Computed values

DFT-r2SCAN run on MgNiPdAl (#216) finished: E_form = -0.59 eV atom⁻¹
r2SCAN shifted to the HSE06 gap run on PdP3O9 (P-1) finished: principal refractive index at 589 nm (3° from b) = 1.71, refractive index at 589 nm in a direction 26° from the a axis = 1.79, refractive index n for 589 nm light polarised at 25° to the c axis = 1.83
DFT-HSE06 run on Li2CaPaSe4 (I-4m2) finished: computed bandgap = 2.01 eV
DFT-r2SCAN run on Sc9Al3O2 (P-3m1) finished: nearest-neighbour Sc–O distance = 2.18 Å, nearest-neighbour Sc–Al distance = 3.11 Å
r2SCAN+U run on Tl₂FeF₆ (#2) finished: density of states at the Fermi energy including spin-orbit interaction = 0.15 per eV per atom
DFT-r2SCAN run on MgGaAl (#216) finished: ε_2^inter(3 eV) = 32, ε_2^inter(5 eV) = 3.7
DFT-r2SCAN run on AgInGe₂O₆ (#15) finished: modulus of elasticity in shear = 36.3 GPa, E-modulus = 97.0 GPa, Poisson's ratio (μ) = 0.34, crystal density = 5.91 g/cm3, bulk modulus −V(∂P/∂V) = 89.8 GPa, elastic anisotropy (universal index) = 0.59
DFT-r2SCAN run on NiPd₁₄In (#38) finished: saturation magnetisation μ_0M_s = 0.22 T, degree of spin polarisation at the Fermi energy = -67 %
DFT-r2SCAN run on La₄Rh₇Sb₆ (#229) finished: CIELAB lightness L* = 72, CIELAB red-green coordinate a* = 7, CIE b* = 1, chroma C* = 7
DFT-r2SCAN run on CuMg₃O₄ (#65) finished: hole effective mass along the a axis = 0.82 m_0, c-axis hole effective mass = 2.5 m_0
DFT-r2SCAN run on Pb₃Nb₄O₁₃ (#160) finished: volume = 15.0 Å3/atom
r2SCAN+rVV10 shifted to the HSE06 gap run on C₈H₈N₂ (#19) finished: absorption threshold for vertical transitions at α = 1 μm⁻¹ = 3.94 eV, computed absorption onset relative to the band gap = 0.09 eV, absorption threshold for vertical transitions at α = 10 μm⁻¹ = 4.00 eV, coefficient of direct absorption for 589 nm light = 0.00 per μm, theoretical maximum power conversion efficiency of a 0.5 μm thick solar cell from direct absorption = 0.1 %